Relaxed structures from a DFT study of Ni on Si's site at the Frank partial of vacancy type in Si (Fd-3m)

They can include metastable forms and reference structures, such as a clean host or a free molecule. Learned potentials proposed many of the starting structures, and made any amorphous part.

The defect in the dipole's cell (NiSi615), relaxed in r2SCAN:
616
Lattice="21.269 -20.057 -2.2998 19.0102 20.057 1.6686 0 0 15.3992" pbc="T T T"
Si 34.035 -6.043 -0.58
Si 34.038 -3.647 -0.596
Si 29.586 -3.124 -0.6
Si 36.275 -2.789 -0.61
Si 31.855 -7.037 -0.542
Si 22.998 -13.379 -0.36
Si 23.029 -11.025 -0.366
Si 29.715 -10.587 -0.447
Si 25.257 -10.149 -0.396
Si 25.289 -7.788 -0.397
Si 20.733 -7.297 -0.363
Si 27.48 -6.782 -0.434
Si 20.725 -4.991 -0.362
Si 27.511 -4.402 -0.426
Si 16.34 -4.172 -0.351
Si 22.923 -4.208 -0.375
Si 18.594 -1.136 -0.382
Si 18.437 -17.277 -0.33
Si 20.712 -16.522 -0.342
Si 20.742 -14.171 -0.338
Si 16.18 -13.326 -0.297
Si 16.196 -10.964 -0.293
Si 18.478 -10.343 -0.33
Si 18.494 -8.024 -0.34
Si 14.015 -6.885 -0.296
Si 14.034 -4.549 -0.336
Si 22.734 -1.931 -0.308
Si 24.832 -1.09 -0.254
Si 11.754 -9.727 -0.192
Si 11.727 -7.336 -0.163
Si 24.747 1.178 -0.193
Si 7.361 -6.057 -0.084
Si 7.394 -3.638 -0.043
Si 9.664 -2.887 -0.049
Si 2.821 -0.381 0.046
Si 7.315 0.441 0.129
Si 27.012 1.426 0.062
Si 9.552 -0.346 0.239
Si 30.633 0.381 1.144
Si 32.892 -0.425 1.244
Si 32.894 -2.861 1.329
Si 13.181 -1.366 1.268
Si 39.7 -0.381 1.311
Si 37.45 0.394 1.293
Si 30.71 -6.295 1.386
Si 30.705 -3.853 1.353
Si 15.459 -1.138 1.422
Si 30.596 2.905 1.384
Si 32.872 3.652 1.381
Si 32.914 6.069 1.415
Si 26.371 -13.25 1.535
Si 26.398 -10.872 1.523
Si 28.577 -9.869 1.484
Si 28.611 -7.477 1.48
Si 24.12 -7.126 1.534
Si 24.121 -4.797 1.54
Si 26.305 -3.857 1.519
Si 15.448 1.128 1.518
Si 28.54 7.332 1.493
Si 28.516 9.724 1.522
Si 21.863 -17.286 1.58
Si 24.121 -16.487 1.57
Si 17.318 -14.124 1.619
Si 24.143 -14.122 1.561
Si 19.596 -13.42 1.591
Si 19.624 -11.08 1.59
Si 21.877 -10.309 1.563
Si 15.101 -10.105 1.64
Si 21.897 -7.975 1.558
Si 15.102 -7.758 1.624
Si 17.392 -7.247 1.588
Si 17.415 -4.95 1.575
Si 19.633 -4.23 1.566
Si 12.967 -3.654 1.589
Si 19.598 -1.929 1.554
Si 21.73 -1.141 1.613
Si 21.679 1.156 1.628
Si 17.56 1.946 1.593
Si 26.252 6.873 1.631
Si 21.793 8.024 1.649
Si 21.805 10.345 1.647
Si 24.083 10.975 1.618
Si 24.097 13.337 1.626
Si 12.826 -10.662 1.716
Si 25.986 -1.578 1.699
Si 23.928 4.066 1.653
Si 17.365 4.224 1.669
Si 12.778 4.421 1.732
Si 26.212 4.53 1.668
Si 19.566 4.997 1.66
Si 12.805 6.799 1.75
Si 19.553 7.304 1.668
Si 14.996 7.805 1.708
Si 15.026 10.165 1.714
Si 17.255 11.039 1.684
Si 17.283 13.392 1.685
Si 19.539 14.182 1.663
Si 19.567 16.533 1.673
Si 21.839 17.29 1.663
Si 8.415 -7.003 1.825
Si 10.659 -6.373 1.786
Si 10.664 -3.952 1.833
Si 23.85 1.766 1.812
Si 10.564 10.61 1.772
Si 3.979 -3.554 1.912
Si 6.25 -2.803 1.9
Si 3.997 2.803 1.945
Si 10.695 3.15 1.929
Si 6.232 3.665 1.934
Si 6.242 6.061 1.908
Si 8.42 7.063 1.875
Si 6.199 -0.388 2.029
Si 3.961 0.408 1.982
Si 27.376 0.277 2.138
Si 10.57 0.682 2.221
Si 29.531 -0.557 3.034
Si 12.613 -0.115 3.135
Si 34.044 -3.649 3.246
Si 36.279 -2.789 3.234
Si 36.306 -0.394 3.203
Si 34.065 0.405 3.163
Si 31.859 -7.044 3.297
Si 34.037 -6.044 3.266
Si 29.53 -3.081 3.263
Si 34.024 2.819 3.286
Si 36.297 3.568 3.27
Si 29.714 -10.587 3.402
Si 27.474 -6.78 3.415
Si 27.488 -4.401 3.433
Si 16.454 -1.9 3.368
Ni 25.274 1.281 3.437
Si 14.236 1.584 3.437
Si 29.588 3.934 3.357
Si 29.601 6.367 3.395
Si 31.851 7 3.357
Si 18.438 -17.277 3.518
Si 20.712 -16.522 3.507
Si 20.742 -14.171 3.511
Si 22.999 -13.379 3.488
Si 23.029 -11.026 3.482
Si 18.49 -10.325 3.519
Si 25.257 -10.15 3.452
Si 18.513 -8.002 3.509
Si 25.287 -7.79 3.451
Si 20.756 -7.259 3.487
Si 20.766 -4.941 3.485
Si 14.038 -4.547 3.515
Si 16.343 -4.169 3.498
Si 22.974 -4.127 3.474
Si 22.811 -1.823 3.547
Si 18.595 -1.136 3.469
Si 18.576 1.163 3.523
Si 25.174 10.111 3.535
Si 27.446 10.664 3.463
Si 16.188 -13.317 3.552
Si 16.205 -10.952 3.557
Si 14.019 -6.882 3.554
Si 24.898 -0.879 3.61
Si 20.728 1.921 3.578
Si 27.262 3.655 3.633
Si 13.979 3.868 3.632
Si 20.669 4.227 3.576
Si 16.169 4.817 3.604
Si 22.895 4.925 3.564
Si 16.164 7.144 3.624
Si 22.896 7.229 3.565
Si 25.176 7.767 3.552
Si 18.391 7.99 3.598
Si 18.407 10.323 3.603
Si 13.884 10.887 3.644
Si 20.662 11.089 3.577
Si 13.909 13.265 3.638
Si 20.687 13.43 3.582
Si 16.137 14.136 3.613
Si 22.962 14.139 3.559
Si 16.156 16.499 3.61
Si 18.415 17.298 3.6
Si 11.762 -9.717 3.658
Si 11.731 -7.329 3.686
Si 11.668 7.497 3.687
Si 11.704 9.887 3.686
Si 7.361 -6.057 3.766
Si 7.395 -3.638 3.807
Si 9.664 -2.887 3.801
Si 9.549 3.897 3.848
Si 9.561 6.329 3.799
Si 2.82 -0.381 3.895
Si 0.572 0.392 3.874
Si 7.368 2.878 3.862
Si 7.315 0.441 3.979
Si 9.551 -0.346 4.088
Si 27.226 1.38 4.285
Si 30.713 0.372 4.982
Si 13.18 -1.366 5.117
Si 32.953 -0.426 5.062
Si 37.451 0.395 5.138
Si 30.715 -6.304 5.217
Si 30.72 -3.868 5.167
Si 32.907 -2.863 5.166
Si 39.7 -0.381 5.159
Si 30.616 2.904 5.248
Si 32.887 3.656 5.229
Si 28.576 -9.868 5.332
Si 28.611 -7.476 5.326
Si 15.458 -1.139 5.271
Si 24.167 1.779 5.318
Si 32.922 6.074 5.265
Si 28.557 7.349 5.344
Si 21.862 -17.286 5.429
Si 24.121 -16.486 5.42
Si 24.143 -14.122 5.41
Si 19.597 -13.42 5.44
Si 26.37 -13.249 5.385
Si 19.625 -11.08 5.439
Si 26.397 -10.871 5.372
Si 21.877 -10.309 5.41
Si 21.897 -7.975 5.407
Si 17.402 -7.235 5.436
Si 24.12 -7.127 5.38
Si 17.43 -4.938 5.421
Si 24.113 -4.798 5.397
Si 19.65 -4.215 5.413
Si 26.284 -3.839 5.373
Si 12.968 -3.654 5.438
Si 19.617 -1.911 5.4
Si 15.447 1.126 5.366
Si 21.913 1.164 5.433
Si 17.558 1.945 5.434
Si 28.526 9.737 5.37
Si 17.319 -14.124 5.468
Si 15.113 -10.092 5.49
Si 15.112 -7.747 5.473
Si 26.056 -1.541 5.537
Si 21.755 -1.13 5.464
Si 23.987 4.086 5.453
Si 17.369 4.223 5.515
Si 26.252 4.599 5.541
Si 19.571 4.996 5.5
Si 26.268 6.923 5.48
Si 19.555 7.303 5.515
Si 21.796 8.02 5.49
Si 21.807 10.342 5.494
Si 17.254 11.04 5.532
Si 24.084 10.975 5.467
Si 24.097 13.338 5.475
Si 17.283 13.393 5.533
Si 19.539 14.183 5.512
Si 19.566 16.534 5.521
Si 21.839 17.291 5.512
Si 12.839 -10.647 5.565
Si 10.66 -6.371 5.636
Si 12.778 4.422 5.581
Si 12.804 6.801 5.598
Si 14.995 7.806 5.556
Si 15.026 10.166 5.562
Si 10.565 10.606 5.617
Si 8.416 -7.001 5.675
Si 10.664 -3.951 5.684
Si 6.25 -2.803 5.749
Si 8.42 7.063 5.725
Si 3.979 -3.553 5.761
Si 3.96 0.408 5.832
Si 3.996 2.802 5.795
Si 10.694 3.149 5.779
Si 6.231 3.665 5.784
Si 6.242 6.06 5.758
Si 6.198 -0.388 5.879
Si 27.763 0.021 6.098
Si 10.568 0.683 6.07
Si 29.813 -0.716 6.901
Si 12.611 -0.114 6.983
Si 34.077 0.403 7.014
Si 31.858 -7.041 7.143
Si 34.039 -6.045 7.114
Si 34.046 -3.65 7.093
Si 29.618 -3.164 7.119
Si 36.281 -2.789 7.083
Si 36.315 -0.394 7.054
Si 34.03 2.818 7.137
Si 36.3 3.568 7.12
Si 16.463 -1.895 7.214
Si 29.626 3.972 7.208
Si 29.627 6.392 7.246
Si 31.87 7.021 7.207
Si 22.999 -13.378 7.338
Si 23.029 -11.024 7.331
Si 29.714 -10.587 7.25
Si 25.257 -10.148 7.301
Si 25.29 -7.786 7.299
Si 20.739 -7.291 7.338
Si 27.477 -6.773 7.26
Si 20.732 -4.984 7.339
Si 27.505 -4.388 7.274
Si 16.35 -4.165 7.345
Si 22.931 -4.204 7.335
Si 18.607 -1.133 7.314
Si 18.639 1.166 7.323
Si 14.233 1.584 7.282
Si 20.809 1.928 7.349
Si 27.448 10.666 7.313
Si 18.44 -17.277 7.37
Si 20.713 -16.522 7.357
Si 20.743 -14.17 7.36
Si 16.188 -13.321 7.402
Si 16.202 -10.958 7.407
Si 18.483 -10.338 7.37
Si 18.5 -8.018 7.359
Si 14.023 -6.878 7.403
Si 14.043 -4.544 7.363
Si 22.773 -1.924 7.386
Si 20.672 4.229 7.416
Si 16.171 4.818 7.449
Si 22.9 4.902 7.383
Si 22.908 7.214 7.394
Si 25.18 7.777 7.404
Si 18.391 7.991 7.443
Si 25.173 10.119 7.388
Si 20.662 11.09 7.422
Si 20.686 13.431 7.43
Si 22.962 14.139 7.408
Si 18.415 17.297 7.449
Si 11.763 -9.716 7.507
Si 11.733 -7.327 7.536
Si 24.88 -1.084 7.479
Si 24.849 1.188 7.478
Si 27.328 3.67 7.453
Si 13.98 3.869 7.479
Si 16.164 7.145 7.472
Si 11.668 7.497 7.536
Si 11.704 9.888 7.534
Si 18.407 10.323 7.45
Si 13.884 10.887 7.493
Si 13.91 13.265 7.486
Si 16.137 14.136 7.461
Si 16.157 16.5 7.458
Si 7.361 -6.056 7.616
Si 9.561 6.329 7.648
Si 7.394 -3.637 7.657
Si 9.663 -2.886 7.651
Si 2.819 -0.382 7.745
Si 0.571 0.392 7.723
Si 7.367 2.878 7.712
Si 9.549 3.897 7.697
Si 7.314 0.441 7.83
Si 27.111 1.388 7.845
Si 9.551 -0.346 7.94
Si 32.992 -0.431 8.931
Si 30.77 0.362 8.853
Si 30.75 -3.903 9.048
Si 32.923 -2.869 9.024
Si 13.183 -1.365 8.963
Si 39.702 -0.381 9.01
Si 37.455 0.395 8.992
Si 30.727 -6.325 9.082
Si 15.461 -1.138 9.116
Si 30.626 2.905 9.093
Si 32.892 3.656 9.081
Si 32.924 6.075 9.116
Si 26.37 -13.249 9.234
Si 26.397 -10.871 9.221
Si 28.576 -9.868 9.18
Si 28.611 -7.477 9.175
Si 24.125 -7.131 9.234
Si 24.125 -4.804 9.248
Si 26.312 -3.85 9.228
Si 19.617 -1.918 9.248
Si 15.471 1.127 9.191
Si 17.59 1.944 9.243
Si 28.556 7.35 9.194
Si 28.525 9.738 9.221
Si 21.861 -17.287 9.281
Si 24.12 -16.487 9.27
Si 17.321 -14.124 9.319
Si 24.142 -14.122 9.26
Si 19.598 -13.421 9.291
Si 19.625 -11.082 9.29
Si 21.878 -10.311 9.262
Si 15.11 -10.096 9.339
Si 21.898 -7.979 9.258
Si 15.108 -7.75 9.323
Si 17.398 -7.241 9.287
Si 17.42 -4.943 9.273
Si 19.637 -4.224 9.266
Si 12.969 -3.653 9.286
Si 21.76 -1.146 9.307
Si 21.716 1.155 9.339
Si 23.949 4.183 9.343
Si 19.57 4.996 9.343
Si 26.269 6.903 9.322
Si 21.8 8.014 9.325
Si 21.807 10.338 9.335
Si 24.082 10.98 9.318
Si 24.095 13.341 9.326
Si 12.837 -10.649 9.415
Si 26.078 -1.564 9.412
Si 23.858 1.914 9.409
Si 17.37 4.22 9.358
Si 12.778 4.423 9.429
Si 26.251 4.568 9.366
Si 12.804 6.801 9.447
Si 19.556 7.303 9.358
Si 14.996 7.807 9.405
Si 15.026 10.166 9.411
Si 17.255 11.04 9.38
Si 17.283 13.393 9.382
Si 19.54 14.18 9.361
Si 19.566 16.533 9.371
Si 21.839 17.29 9.362
Si 8.416 -7 9.524
Si 10.66 -6.37 9.486
Si 10.665 -3.95 9.532
Si 10.565 10.608 9.464
Si 3.978 -3.554 9.613
Si 6.249 -2.804 9.6
Si 3.995 2.802 9.645
Si 10.695 3.15 9.628
Si 6.231 3.665 9.633
Si 6.241 6.06 9.607
Si 8.419 7.063 9.574
Si 6.196 -0.389 9.729
Si 3.957 0.408 9.683
Si 27.69 0.132 9.804
Si 10.574 0.683 9.921
Si 29.727 -0.675 10.698
Si 12.623 -0.108 10.828
Si 36.287 -2.79 10.937
Si 36.325 -0.395 10.912
Si 34.093 0.404 10.877
Si 31.866 -7.054 11.005
Si 34.042 -6.048 10.968
Si 34.055 -3.653 10.951
Si 29.596 -3.142 10.955
Si 34.033 2.819 10.989
Si 36.302 3.569 10.971
Si 29.714 -10.587 11.1
Si 27.479 -6.787 11.115
Si 27.511 -4.409 11.129
Si 16.454 -1.901 11.062
Si 14.255 1.586 11.114
Si 29.618 3.969 11.054
Si 29.624 6.39 11.094
Si 31.868 7.019 11.056
Si 18.437 -17.278 11.223
Si 20.711 -16.523 11.209
Si 20.742 -14.172 11.212
Si 22.998 -13.381 11.189
Si 23.029 -11.028 11.182
Si 18.48 -10.341 11.22
Si 25.257 -10.153 11.153
Si 18.496 -8.022 11.209
Si 25.29 -7.794 11.152
Si 20.736 -7.296 11.187
Si 20.728 -4.99 11.188
Si 14.035 -4.547 11.214
Si 16.341 -4.17 11.196
Si 22.928 -4.211 11.179
Si 22.752 -1.932 11.243
Si 18.596 -1.135 11.16
Si 18.543 1.165 11.198
Si 20.682 1.937 11.247
Si 25.175 7.774 11.247
Si 25.174 10.116 11.234
Si 27.448 10.668 11.163
Si 16.184 -13.324 11.252
Si 16.199 -10.961 11.257
Si 14.018 -6.882 11.254
Si 24.859 -1.109 11.322
Si 27.315 3.675 11.298
Si 13.983 3.868 11.325
Si 20.652 4.242 11.271
Si 16.172 4.816 11.295
Si 22.868 4.963 11.264
Si 16.166 7.144 11.318
Si 22.888 7.258 11.261
Si 18.393 7.99 11.29
Si 18.407 10.323 11.299
Si 13.885 10.887 11.343
Si 20.665 11.081 11.271
Si 13.91 13.264 11.336
Si 20.687 13.425 11.28
Si 16.138 14.135 11.311
Si 22.961 14.138 11.26
Si 16.157 16.499 11.308
Si 18.415 17.297 11.299
Si 11.759 -9.719 11.357
Si 11.729 -7.33 11.386
Si 24.835 1.156 11.368
Si 11.669 7.497 11.385
Si 11.703 9.889 11.384
Si 7.361 -6.058 11.467
Si 7.394 -3.638 11.507
Si 9.664 -2.887 11.5
Si 9.55 3.897 11.547
Si 9.561 6.33 11.497
Si 2.816 -0.381 11.597
Si 0.566 0.392 11.578
Si 7.368 2.879 11.561
Si 7.316 0.441 11.678
Si 27.101 1.392 11.65
Si 9.553 -0.346 11.788
Si 30.726 0.365 12.677
Si 13.183 -1.362 12.813
Si 32.959 -0.426 12.77
Si 30.721 -6.313 12.928
Si 30.736 -3.883 12.887
Si 32.914 -2.864 12.87
Si 39.696 -0.381 12.868
Si 37.445 0.393 12.856
Si 30.615 2.903 12.938
Si 32.884 3.653 12.93
Si 28.578 -9.871 13.033
Si 28.615 -7.481 13.028
Si 15.462 -1.137 12.969
Si 32.92 6.072 12.965
Si 28.55 7.347 13.042
Si 21.863 -17.286 13.13
Si 24.121 -16.486 13.12
Si 24.143 -14.122 13.111
Si 19.594 -13.423 13.141
Si 26.371 -13.249 13.086
Si 19.622 -11.084 13.14
Si 26.398 -10.872 13.073
Si 21.876 -10.314 13.112
Si 21.896 -7.981 13.108
Si 17.394 -7.244 13.137
Si 24.122 -7.132 13.083
Si 17.415 -4.947 13.123
Si 24.12 -4.806 13.095
Si 19.632 -4.227 13.114
Si 26.308 -3.855 13.074
Si 12.967 -3.651 13.136
Si 19.598 -1.922 13.098
Si 15.436 1.128 13.059
Si 17.542 1.949 13.125
Si 28.522 9.735 13.071
Si 17.315 -14.127 13.17
Si 15.106 -10.099 13.189
Si 15.104 -7.754 13.173
Si 21.737 -1.148 13.158
Si 21.674 1.151 13.183
Si 23.807 1.922 13.245
Si 17.359 4.227 13.213
Si 23.931 4.19 13.193
Si 26.234 4.578 13.208
Si 19.557 5.006 13.199
Si 26.259 6.907 13.168
Si 19.55 7.311 13.213
Si 21.792 8.024 13.2
Si 21.804 10.344 13.197
Si 17.255 11.038 13.231
Si 24.084 10.972 13.169
Si 24.097 13.336 13.177
Si 17.282 13.391 13.233
Si 19.539 14.179 13.211
Si 19.564 16.532 13.221
Si 21.837 17.29 13.213
Si 12.833 -10.653 13.264
Si 10.658 -6.374 13.336
Si 26.063 -1.57 13.254
Si 12.781 4.42 13.278
Si 12.805 6.8 13.297
Si 14.998 7.804 13.255
Si 15.026 10.165 13.262
Si 10.569 10.601 13.32
Si 8.415 -7.005 13.375
Si 10.664 -3.952 13.383
Si 6.25 -2.803 13.449
Si 8.42 7.064 13.424
Si 3.979 -3.554 13.462
Si 3.96 0.408 13.531
Si 3.996 2.803 13.494
Si 10.696 3.149 13.477
Si 6.232 3.665 13.483
Si 6.242 6.061 13.457
Si 6.199 -0.388 13.578
Si 27.653 0.143 13.638
Si 10.571 0.682 13.77
Si 29.688 -0.655 14.539
Si 12.614 -0.115 14.684
Si 34.038 0.4 14.739
Si 36.289 -0.394 14.77
Si 34.019 2.816 14.841
Si 36.293 3.565 14.822
Si 16.453 -1.902 14.917
Si 29.604 3.968 14.898
Si 29.617 6.386 14.942
Si 31.861 7.015 14.905
Si 14.236 1.585 14.987
Si 27.444 10.661 15.014
Si 18.538 1.163 15.056
Si 20.674 1.94 15.102
Si 27.298 3.691 15.137
Si 20.645 4.242 15.119
Si 22.87 4.927 15.14
Si 22.89 7.23 15.124
Si 25.173 7.758 15.105
Si 18.39 7.99 15.148
Si 25.172 10.105 15.088
Si 20.661 11.09 15.127
Si 20.686 13.431 15.132
Si 22.962 14.138 15.109
Si 13.979 3.869 15.18
Si 16.169 4.817 15.153
Si 16.163 7.144 15.173
Si 11.67 7.496 15.238
Si 11.704 9.887 15.24
Si 18.406 10.323 15.152
Si 13.885 10.886 15.195
Si 13.909 13.264 15.191
Si 16.137 14.135 15.164
Si 16.156 16.499 15.164
Si 18.414 17.296 15.152
Si 9.561 6.33 15.347
Si 0.573 0.392 15.426
Si 7.368 2.879 15.411
Si 9.55 3.897 15.396
